Calculated properties

InGaZnO₄ (amorphous), H atom (of a hydroxyl; nearest O at 1.006 and 1.50 Å; its O has Ga at 1.85 Å (which has 4 O), Ga at 2.01 Å (6 O)) at interstitial H (charge -1; as a hydroxyl; nearest metals Ga at 2.2 Å, Ga at 2.5 Å, Ga at 2.7 Å, Zn at 2.8 Å and In at 3.0 Å) by HSE06 on r²SCAN geometries (remark: such values missed their lab check, which had only other elements; a learned potential made the glass; metals trap two of the electrons, and in HSE06 such forms are almost never as stable as charge +1; includes a lasting rearrangement of the glass) -> ²H C_Q 0.176 MHz, EFG asymmetry parameter η 0.10